[r2SCAN+rVV10, from the Fermi surface] Nb₂MoAsTe₃ in P2₁/m: average unscreened plasma frequency = 1.87 eV
[HSE06] BPO₄ (boron phosphate) in Cm: magnetic moment per atom = 0.0 μB/atom
[r2SCAN] Zr₂CTe in P6₃/mmc: average volume per atom = 18 Å³/atom
[r2SCAN+rVV10] Ge₂OF₂ in C2/m: average volume per atom = 16 Å³/atom
[PBEsol with the coupling to phonons] Cu₂SeS in P4̄m2: electronic heat capacity coefficient γ_el = 12.08 mJ/(mol K²)
[r2SCAN] ZrF₃ (zirconium trifluoride) in P6₃/mcm: minimum plasma energy over polarizations = 0.08 eV, solar absorptance α_s (flat surface) = 66 %, LSPR quality factor −ε′/ε″ (λ = 633 nm) = 3.84, reflectance (633 nm) = 35 %, difference in %R between polarizations (λ = 633 nm) = 91 points
[r2SCAN+rVV10] CsCdIBr₂ in P4/mmm: electron band mass = 0.17 m₀
[HSE06] CsSb(BO₃)₂ in R3̄: average volume per atom = 15 Å³/atom
[r2SCAN] Th3IrGa5 in P-62m: calculated band gap E_g = 0.0 eV
[r2SCAN] BaCdPb₃ in I4mm: solar absorptance α_s (flat surface) = 40 %, LSPR quality factor −ε′/ε″ (λ = 532 nm) = 0.17, reflectance (532 nm) = 60 %, daylight transmittance at a film thickness of 10 nm = 17 %, difference in %R between polarizations (λ = 532 nm) = 0 points
[r2SCAN] LaLu₅Ru₂Rh₂ in P4/mmm: magnetic moment per atom = 0.0 μB/atom
[r2SCAN+rVV10] Li₂Si₇O₁₅ in Aem2: formation energy per atom = -3.0 eV atom⁻¹